At the r2SCAN+SOC level, a neutral B interstitial in MgAgSn (space group I4/mmm) (30-atom cell, from the pure elements) (remark: doubtful: it includes the strain energy of another functional's geometry) shows an energy of formation of 2.36 eV.

According to OFR2, a neutral N interstitial in Ag2Cu (space group P4/mmm) (24-atom cell, Ag-rich) (remark: doubtful: it includes the strain energy of another functional's geometry) has an energy of formation of 1.39 eV.

According to PET-OMat-S (machine-learned potential), a neutral Cu vacancy in CuInAl4O8 (space group F-43m) (56-atom cell, from the pure elements) has an energy of formation of -0.18 eV.

At the r2SCAN+SOC level, a neutral Nb vacancy defect in Ta5NbN3 (space group R3) (36-atom cell, from the pure elements) (remark: doubtful: it includes the strain energy of another functional's geometry) shows an energy of formation of 2.11 eV.

According to hybrid DFT (HSE06), a neutral Te vacancy (next to 2 Ga and 1 In) in InGaTe3 (space group P1) (30-atom cell, from the pure elements) (remark: doubtful: it includes the strain energy of another functional's geometry) has an energy of formation of 2.48 eV.

According to PET-OMAD-S (machine-learned potential), a neutral Zn vacancy defect in ScPtZn (space group Cmcm) (36-atom cell, from the pure elements) has an energy of formation of 1.43 eV.

According to r2SCAN+D3(BJ)-ATM, a neutral Po vacancy defect in ZnPo (space group F-43m) (32-atom cell, Po-rich) has an energy of formation of 3.16 eV.

At the DFT (r2SCAN) level, a neutral Ca-on-Mn antisite defect in SrCaMnO4 (space group I4mm) (28-atom cell, from the pure elements) shows an energy of formation of 4.21 eV.

According to DFT (r2SCAN), a neutral Cu vacancy in CaCuO2 (space group Cmcm) (32-atom cell, from the pure elements) (remark: doubtful) has an energy of formation of 1.04 eV.

According to hybrid DFT (HSE06), a neutral Ag interstitial in Mg2Au9Ag (space group P4/mmm) (48-atom cell, from the pure elements) (remark: doubtful: it includes the strain energy of another functional's geometry) has an energy of formation of 3.48 eV.

At the hybrid DFT (HSE06) level, a neutral Hg vacancy defect (site 2 of 4) in Hg4ZnSe2Te3 (space group Cm) (30-atom cell, from the pure elements) (remark: doubtful: it includes the strain energy of another functional's geometry) shows an energy of formation of 1.67 eV.

At the DFT (PBEsol) level, a neutral Co-on-Nb antisite defect in TaNbCo4 (space group P-6m2) (36-atom cell, from the pure elements) shows an energy of formation of 0.52 eV.

According to PET-OMat-S (machine-learned potential), a neutral In interstitial in In2Al2P3As (space group Fmm2) (32-atom cell, from the pure elements) has an energy of formation of 3.51 eV.

According to PET-OMat-S (machine-learned potential), a neutral B interstitial in HfV2P (space group Cmcm) (24-atom cell, from the pure elements) has an energy of formation of -0.21 eV.

At the r2SCAN+D3(BJ) level, a neutral Ca vacancy defect in CaCO3 (space group P-1) (30-atom cell, from the pure elements) shows an energy of formation of 10.76 eV.

At the r2SCAN+rVV10 level, a neutral Nb-on-Rh antisite defect in Nb6FeRh (space group Pm-3) (32-atom cell, from the pure elements) shows an energy of formation of 1.78 eV.

According to BEEF-vdW, a neutral Ta vacancy (site 1 of 3) in Hf3Ta4NbC8 (space group P2/m) (32-atom cell, from the pure elements) (remark: doubtful: it includes the strain energy of another functional's geometry) has an energy of formation of 5.61 eV.

At the DFT (PBEsol) level, a neutral Gd vacancy defect in Gd2CuO4 (space group Cmce) (28-atom cell, from the pure elements) shows an energy of formation of 12.39 eV.

At the MACE-MPA-0+D3(BJ) (machine-learned potential) level, a neutral Cu interstitial in Ga2PbBr6 (space group R3) (36-atom cell, from the pure elements) shows an energy of formation of 1.38 eV.

According to r2SCAN+D3(BJ)-ATM, a neutral Ga vacancy defect (next to 4 P) in Ga5AlN3P3 (space group Cm) (36-atom cell, from the pure elements) has an energy of formation of 2.77 eV.

According to DFT (LDA), a neutral In vacancy defect (site 5 of 5) in In5GaP2As4 (space group P3m1) (48-atom cell, from the pure elements) (remark: doubtful: it includes the strain energy of another functional's geometry) has an energy of formation of 3.32 eV.

At the r2SCAN-L level, a neutral Au vacancy defect (site 4 of 5) in Au5Ag2In6Sb2 (space group P1) (30-atom cell, from the pure elements) (remark: doubtful: it includes the strain energy of another functional's geometry) shows an energy of formation of 0.31 eV.

At the DFT (r2SCAN) level, a neutral Te vacancy defect (site 1 of 4) in Hg3SeTe2 (space group P3m1) (36-atom cell, from the pure elements) (remark: doubtful: the cell, or its vacuum, may be too small for this result) shows an energy of formation of 1.20 eV.

At the MACE-MPA-0 (machine-learned potential) level, a neutral Ga vacancy defect in In2Ga2PAs3 (space group Fmm2) (32-atom cell, from the pure elements) shows an energy of formation of 2.40 eV.